Computed values

At the GGA-PBEsol level, Au substituting for Pt in Pt2CuGa (space group P4/mmm) (12.5% Au) shows a near-Fermi-level density of states (DOS, window half-width ≈ 0.4 eV) of 0.212 states/eV per atom.

According to GGA-PBEsol, a (110) film of Ca3SnSe4 (about 12 Å thick ({100} on the underlying cubic axes), with Zn for the outermost Ca) has an electron affinity χ of 5.14 eV.

According to HSEsol, MgRh₆Si₄ (space group P6̄m2) has a near-Fermi-level density of states (DOS, window half-width ≈ 0.4 eV) of 0.266 states/eV per atom.

According to GGA-PBEsol, MgZrN2 (space group R-3m) has a volume per atom of 11.3 Å^3/atom.

At the r²SCAN level, a Sc_Hf center in Hf₃Zr₃CoSb₂ (space group P6̄2m) (x_Sc = 11.1%) shows a near-Fermi-level density of states (DOS, window half-width ≈ 0.4 eV) of 0.788 states/eV per atom.

At the DFT-LDA level, a film with its surfaces parallel to the (010) planes of ordered InP₀.₈Sb₀.₂ (thickness ≈ 11 Å, indexed as {110} in the underlying cubic cell) shows a VBM depth below vacuum of 4.83 eV.

At the GGA-PBEsol level, VMoSi2Ge2 (space group Aem2) shows a polycrystalline longitudinal elastic wave velocity v_l of 7.294 km s⁻¹, a transverse acoustic velocity v_T in polycrystalline form of 4.529 km s⁻¹ and a Debye temperature from elastic constants of 620.7 K.

At the r²SCAN level, a (100)-oriented SrMg₂AuGa surface (space group I4mm) (8.9 Å thick film) shows a surface energy σ of 0.89 J m⁻².